bare TiN(100), surface Ti atom (bonded to 5 N, and to Xe of the adsorbate; 0.1 Å below the adsorbate-free surface's top heavy atom) beside reacted XeF2 (split into Xe (on Ti) and 2 × F (on Ti)), coverage 0.86 per nm² by r2SCAN on r2SCAN+rVV10 geometries (remark: other products may be lower) → net Bader charge of the titanium atom in the ground state 1.82 e, QTAIM charge of Ti in the presence of the core hole, including the hole's charge 1.45 e
clean C54 TiSi2(001) surface, surface Ti atom (bonded to 8 Si, and to N of the adsorbate; 0.1 Å above the adsorbate-free surface's top heavy atom) beside intact adsorbed NMe3, coverage = 0.64/nm2 by r2SCAN on r2SCAN+rVV10 geometries (remark: the thin slab distorts; the surface is metastable, as it has a lower form) → net Bader charge of the titanium atom in the ground state 1.33 e, QTAIM charge of Ti in the presence of the core hole, including the hole's charge 0.93 e